Simulation summary

Li₅Zn₂N₃ (R3m)
functional: r2SCAN meta-GGA
incompressibility: 88 GPa

Mo₆N₇ (Fm3̄m), (110) facet
functional: r2SCAN meta-GGA
workfunction: 4.64 eV

Ca17CuMo6O35F (P1), (1-12) surface
functional: r2SCAN meta-GGA
E_surf: 0.99 J/m²

Na2Hf15N18 (C2/m)
functional: a learned potential, on a structure that the potential relaxed and DFT didn't
volume of the MLFF-optimized structure without DFT optimization: 12.49 A^3/atom
E_f (MLIP energy and geometry, not DFT-relaxed): -1.696 eV/atom
energy relative to competing phases from a machine-learning potential, on a geometry optimized with the potential but not with DFT: 82 meV/atom

Zr₄Tl₂C₃ (P3̄m1), (0001) facet
functional: r2SCAN meta-GGA
remark: on (0001), next to Tl
dissociative adsorption barrier of gas-phase H₂ (r2SCAN): 1.18 eV
r²SCAN transition state energy for dissociative chemisorption of H₂: 1.18 eV
r2SCAN final-state (FS) energy of H₂ split into neighbouring adsorbates: 0.48 eV

Ruddlesden-Popper Ba2SnO4 (I4/mmm)
functional: HSE06 hybrid DFT
calculated Eg (direct): 4.71 eV
bandgap calculated with spin–orbit coupling (SOC): 4.36 eV

LiBiSe₂ (C2/c)
functional: G0W0 from r2SCAN (with r2SCAN's spin-orbit coupling added)
calculated minimum direct band gap (G0W0+SOC): 0.92 eV
calculated direct QP gap minus fundamental QP gap (G_0W_0, SOC included): 0.08 eV

Bi2O2(TeO3) (Aem2)
functional: the study of doping limits (r2SCAN+rVV10, against HSE06's band edges)
p-type doping limit above the VBM: 1.42 eV
n-type doping limit below the conduction band minimum: 0.79 eV